[GGA-PBE] Pb2SSe (P4/nmm, #129), neutral Pb-on-Se antisite, supercell size: 32 atoms, reference: pure elements: energy of formation = 2.9 eV